Calculated properties

compound; space group; functional; remark; energy of mixing from Cr3Pt5 and Cr3Au5 in the Cmmm structure [meV/atom]
Cr₃Pt₂Au₃ intermetallic; Cmmm, #65; DFT-LDA; "not the ground state; doubtful: it includes the strain energy of another functional's geometry"; 50.69
Cr3Pt3Au2; Cmmm; r2SCAN meta-GGA; "not the ground state; doubtful: the cell and its end members may not have kept one structure"; 41.51